Computed values

According to hybrid DFT (HSE06), triclinic hafnium niobium carbide (Hf2Nb7C6) (space group P1) (remark: doubtful: it includes the strain energy of another functional's geometry) has a ΔH_mix relative to Hf3C2 (R-3m) and Nb3C2 (R-3m) of -21.31 meV atom⁻¹.